2H-WS2 (space group P63/mmc, no. 194), W vacancy defect complexed with a S vacancy defect, 2H polytype, at the measured lattice, charge 0, atom: W with 5 S at 2.28 to 2.42 Å, 2.3 Å from the defect by r2SCAN ΔSCF (remark: such values missed their lab check, which had only other elements) => initial-state part of the W 4f shift (relative to the perfect crystal) 0.24 eV